Compound	System	Functional	Remark	Result
a Si dangling bond (backed by two Si and one O) near the interface of HfO2/SiO2 on Si(001) (model 2)	0.5 Å into the Si from interface 1, the upper (001) face of Si against SiO2, total charge +1, reaction: Si-H + H on an anion → bare Si + H2	r²SCAN	one path at one site in one model; the reactants have a lower arrangement; the same calculation in HSE06 missed its lab check	Ea,fwd 0.74 eV; energy difference between final and initial states, E_f − Ei 0.01 eV
regular Si-N bond near the interface of nitrided SiO2 on Si(001)	1.5 Å into the amorphous SiO2 from interface 1, total charge 0, reaction: Si-N + H2O → Si-OH + H-N	HISS	one path at one site in one model; not checked against measurements	Ea,fwd 1.35 eV; reverse reaction barrier 1.16 eV; energy difference between final and initial states, E_f − Ei 0.19 eV